Ga migration by the vacancy mechanism in Ti2AlC (P63/mmc) (on Al's site, paired with a vacancy of Al) was studied in r2SCAN (remark: not checked against measurements), where its solute-vacancy binding energy (positive if they attract) equals 0.08 eV.
Sn diffusion by exchange with a vacancy in MoP (P-6m2) (occupying the Mo lattice site, associated with a missing Mo atom) was studied in optB86b-vdW on r²SCAN geometries (remark: not checked against measurements; a structure wasn't relaxed in its final electronic state), where its solute-vacancy binding energy (positive if they attract) equals 0.50 eV.